| compound | space group | system | theory | remark | result |
|---|---|---|---|---|---|
| H2Si3CO5 | Fmm2, no. 42 | - | r²SCAN+rVV10 | - | bulk modulus B 26 GPa |
| AlNiBa2N3 | P-1, no. 2 | - | r²SCAN | - | computed min. direct gap 0.25 eV |
| Co3Ni3Cu | R-3m | - | r²SCAN | - | D_calc 9.22 g/cm³; energy above the lowest-energy combination of other phases 39 meV/atom; cohesive energy 4.56 eV/atom; density of states at the Fermi energy 0.85 per eV per atom |
| HfAl2Te5 | Cmcm, no. 63 | - | r²SCAN+rVV10 | - | D_calc 5.25 g/cm³; energy above the lowest-energy combination of other phases 43 meV/atom; cohesive energy 3.99 eV/atom; density of states at the Fermi energy 0.09 per eV per atom |
| Mg3Ga2O4 | P21/m | - | r²SCAN | - | D_calc 4.61 g/cm³; energy above the lowest-energy combination of other phases 57 meV/atom; cohesive energy 4.79 eV/atom; density of states at the Fermi energy 0.05 per eV per atom |
| Ni4Mn12TaTi3Zr4 | R3, no. 146 | - | r²SCAN | the magnetic order is undecided | maximum local magnetic moment 3.13 Bohr magnetons; spontaneous magnetization 0.42 T; Fermi-level spin polarization magnitude 15 % |
| LiFe2SbO6 | Cmc21 | - | r²SCAN+U | - | ΔHf -1.7 eV/atom |
| VGe | P213, no. 198 | (210) surface plane | r²SCAN | - | E_vac − EF 4.5 eV |
| In2W2O5 | P21/c | - | r²SCAN | - | D_calc 8.40 g/cm³; energy above the lowest-energy combination of other phases 38 meV/atom; cohesive energy 5.59 eV/atom; density of states at the Fermi energy 0.22 per eV per atom |
| CoCO3F | P2/c, no. 13 | - | r²SCAN+U+rVV10 | - | D_calc 3.78 g/cm³; energy above the lowest-energy combination of other phases 82 meV/atom |
| ScCsGeSe4 | I-4, no. 82 | gap: G0W0, wavelength: 589, thickness: 500 | G₀W₀@r²SCAN | - | computed G0W0 band gap used for the scissor correction of the spectrum 3.87 eV |
| ScYTe3 | P2/c, no. 13 | - | r²SCAN+rVV10 | - | volume 32 Å³ per atom |
| RuCu2O4 | P2/m, no. 10 | - | r²SCAN | - | volume 11 Å³ per atom |
| ZnSeBr4 | I-4, no. 82 | - | r²SCAN | - | G 9 GPa; modulus of elasticity in tension 21 GPa |
| Mg2(CH2O2N)(BO3) | Ama2, no. 40 | - | r²SCAN+rVV10 | - | G 11 GPa; modulus of elasticity in tension 30 GPa |
| NbFeB | P-62m | - | r²SCAN | - | maximum local magnetic moment 1.82 Bohr magnetons; spontaneous magnetization 0.13 T; Fermi-level spin polarization magnitude 28 %; lowest energy among non-FM spin configurations, referenced to FM -128 meV per magnetic atom |
| Ti19In21N40 | P3, no. 143 | treated as non-magnetic | r²SCAN | - | ΔHf -0.9 eV/atom |
| IrOsTi3 | P4mm, no. 99 | - | r²SCAN | - | G 115 GPa; modulus of elasticity in tension 294 GPa |
| ZnCu2As2 | P1, no. 1 | - | r²SCAN+rVV10 | - | ΔHf -0.1 eV/atom |
| Ti2BS | P63/mmc, no. 194 | (20-21) surface plane | PBEsol | - | surface energy 2.1 J/m2 |
| PdRh3Fe4 | Im-3m, no. 229 | - | r²SCAN | - | energy above the lowest-energy combination of other phases 43 meV/atom; density of states at the Fermi energy 0.83 per eV per atom |
| Ta2Ag2Se5 | P21/m, no. 11 | - | r²SCAN+rVV10 | - | ΔHf -0.6 eV/atom |
| Be2SiC2 | P-4m2, no. 115 | - | r²SCAN+rVV10 | - | volume 8 Å³ per atom |
| Ir2B | P21/m, no. 11 | - | r²SCAN | - | computed bandgap energy 0.0 eV |